r2SCAN+rVV10 gives a random alloy of W0.75Cr0.25Te2 in P63/mmc a mean magnitude of m_s(W) inside atomic spheres of 0.20 μ_B.
r2SCAN+U predicts that a random alloy of CaCrAlO4 in Pnma has a mean magnitude of m_s(Cr) inside atomic spheres of 2.42 μ_B.
DFT-r2SCAN gives a disordered solid solution of Sn₀.₅Ir₀.₅O₂ in P4₂/mnm, #136 a mean magnitude of m_s(Ir) inside atomic spheres of 0.25 μ_B.
r2SCAN+U gives a disordered solid solution of ZnV₀.₂₅Al₁.₇₅O₄ in I4₁/amd, #141 a mean magnitude of m_s(V) inside atomic spheres of 1.52 μ_B.
DFT-r2SCAN predicts that a disordered solid solution of Gd₂.₆₆₇Y₀.₃₃₃GaO₆ in Cmc2₁, #36 has a mean magnitude of m_s(Gd) inside atomic spheres of 6.84 μ_B.
DFT-r2SCAN gives a disordered solid solution of CuB₀.₂₅Fe₀.₇₅S₂ in I4̄2d, #122 a mean magnitude of m_s(Fe) inside atomic spheres of 3.33 μ_B.